DFT results

DFT (r2SCAN) gives MnLaN3 (#12) an average Bader charge of La of 1.92 e, an average Bader charge of Mn of 1.20 e and an average Bader charge of N of -1.04 e.